Simulation summary

formula, symmetry, case, theory, remark, result
tetragonal Cd4CaSr5, P4/mmm, ε_biax = +2% in the (001) plane, mBEEF, -, density of states within about 0.2 eV of the Fermi energy 0.819 states/eV per atom
WNi3, Pm-3n, -, r²SCAN+SOC, -, density of states within about 0.2 eV of the Fermi energy 0.224 states/eV per atom
CsCl-type scandium monophosphide, -, -, r2SCAN, -, density of states within about 0.2 eV of the Fermi energy 0.475 states/eV per atom
monoclinic LiAu6Mn, C2/m, at the lattice parameters of MnAu6Zn, r2SCAN, -, density of states within about 0.2 eV of the Fermi energy 0.301 states/eV per atom; degree of spin polarisation around EF -14.83 %; max. atomic spin moment ms 4.242 μ_B
BaAgGa3, I4mm, -, r2SCAN, -, density of states within about 0.2 eV of the Fermi energy 0.399 states/eV per atom
ZrAu2Al, P63/mmc, -1.6% biaxial strain in the (0001) plane, r2SCAN, -, density of states within about 0.2 eV of the Fermi energy 0.546 states/eV per atom; E(ε) − E(0) 7.153 meV atom⁻¹; half-trace of the in-plane stress tensor (compression negative) -3.680 GPa
monoclinic GaFeMn4, C2/m, -, PBEsol, doubtful, density of states within about 0.2 eV of the Fermi energy 0.947 states/eV per atom; degree of spin polarisation around EF -7.80 %; max. atomic spin moment ms 1.865 μ_B
tetragonal In2HgPt3, P4/mmm, "(001) plane strained biaxially by +4.5%, remaining dimensions unchanged", BEEF-vdW, doubtful: it relaxed to a cell whose proportions differ from the given one's by over 8%, density of states within about 0.2 eV of the Fermi energy 0.479 states/eV per atom; E(ε) − E(0) 45.48 meV atom⁻¹; half-trace of the in-plane stress tensor (compression negative) 7.024 GPa
tetragonal LiCu2Au, I-4m2, ε_biax = +0.8% in the (110) plane, HSE06, -, density of states within about 0.2 eV of the Fermi energy 0.218 states/eV per atom; mean Fermi velocity ⟨vF⟩ 11.95 10⁵ m/s
tetragonal NiRu2Mo, P4/mmm, +1.6% axial strain along [100] at fixed cross-section, r2SCAN, -, density of states within about 0.2 eV of the Fermi energy 0.632 states/eV per atom; mean Fermi velocity ⟨vF⟩ 4.781 10⁵ m/s; E(ε) − E(0) 4.477 meV atom⁻¹; uniaxial stress (tension positive) 6.977 GPa
V4Pd3Pt, Fmm2, on the lattice of Ti4Pd3Pt, AM05, -, density of states within about 0.2 eV of the Fermi energy 1.362 states/eV per atom; degree of spin polarisation around EF -18.32 %; max. atomic spin moment ms 0.509 μ_B
tetragonal Ni2TaZn, P4/mmm, -, r2SCAN, -, density of states within about 0.2 eV of the Fermi energy 0.570 states/eV per atom